{"compound": "the gas-phase dissociative electron attachment e⁻ + InMeF → InF⁻ + CH3", "method": "CCSD(T)//ωB97X-D3(BJ)", "remark": "not checked against measurements", "thermochemical threshold energy at 0 K [eV]": 0.24}
{"compound": "electron-induced dipolar dissociation of gaseous BClBr into Cl⁻ and BBr⁺", "method": "B2GP-PLYP-D3(BJ)//ωB97X-D3(BJ)", "remark": "not checked against measurements", "thermochemical threshold energy at 0 K [eV]": 9.59}